{"compound": "ordered Ba0.5Sr0.5Au2AgZn2", "space_group": "C2/m", "system": "at p = 6 GPa", "method": "HSE06", "V/N [Å³/atom]": 20.1}
{"compound": "Mg2N2Zn", "space_group": "I4/mmm", "method": "PET-OMat-S (machine-learned potential)", "V/N [Å³/atom]": 12.2}